{"compound": "GaAuPdMg", "space_group": "Pmmm", "method": "r²SCAN", "n(Pd 4d) per atom summed over filled states": 9.5, "Pd 4d-band center vs. EF (occupied states) [eV]": -3.32, "n(Au 5d) per atom summed over filled states": 9.7, "Au 5d-band center vs. EF (occupied states) [eV]": -5.45, "n(Ga 4s) per atom summed over filled states": 1.3, "Ga 4s-band center vs. EF (occupied states) [eV]": -7.01}